Computed values

We ran DFT-r2SCAN on a N_i⁰ center in WMo3N2 in P-4m2 (24-atom supercell) and found that its largest shift of a host atom is 0.192 Å.